Task: estimate the RPBE + transition-state theory with a kT/h prefactor result for a Si dangling bond (backed by two Si and one Ge, a centre of the Pb family) near the interface of SiO2/Si0.75Ge0.25(001) interface with the Si0.75Ge0.25 strained to Si (0.9 Å into the Si0.75Ge0.25 from interface 1, total charge 0, reaction: Si-H + H2S → Si-SH + H2) (remark: one path at one site in one model; the products have a lower arrangement; not checked against measurements).
Answer: log10 of the ZPE-corrected reverse rate constant in s⁻¹ at 125 °C 1.0 and log10 of the ZPE-corrected reverse rate constant in s⁻¹ at 400 °C 6.1

Q: What does HISS + transition-state theory with a kT/h prefactor give for a trivalent silicon defect bonded to three oxygen atoms near the SiO2/Si(001) interface in model 4 (3.8 Å into the amorphous SiO2 from interface 1, total charge +1, reaction: Si-H + H on an anion → bare Si + H2) (remark: one path at one site in one model; the bonds that change differ from those named; the same calculation in HSE06 missed its lab check)?
A: The log10 of the ZPE-corrected reverse rate constant in s⁻¹ at 125 °C is 1.0 and the log10 of the ZPE-corrected reverse rate constant in s⁻¹ at 400 °C is 6.1.

Task: estimate the LC-ωPBE + transition-state theory with a kT/h prefactor result for an O vacancy near the interface of amorphous SiO2 on monolayer MoS2 (8.0 Å into the amorphous SiO2 from interface 1, total charge 0, reaction: Si-Si + a free H atom → Si• + H-Si, or a bridge of H) (remark: one path at one site in one model; may include a change elsewhere in the stack; not checked against measurements).
Answer: log10 of the ZPE-corrected reverse rate constant in s⁻¹ at 125 °C -6.9 and log10 of the ZPE-corrected reverse rate constant in s⁻¹ at 400 °C 1.4

Task: estimate the HISS + transition-state theory with a kT/h prefactor result for a Si dangling bond (backed by one Ge, one O and one Si) near the interface of HfO2/SiO2 on Si0.5Ge0.5(001) strained to Si (0.4 Å into the Si0.5Ge0.5 from interface 4, the lower (001) face of Si0.5Ge0.5 against SiO2, total charge 0, reaction: Si-H + H2O → Si-OH + H2) (remark: one path at one site in one model; the products have a lower arrangement; not checked against measurements).
Answer: log10 of the ZPE-corrected reverse rate constant in s⁻¹ at 125 °C -6.5 and log10 of the ZPE-corrected reverse rate constant in s⁻¹ at 400 °C 1.7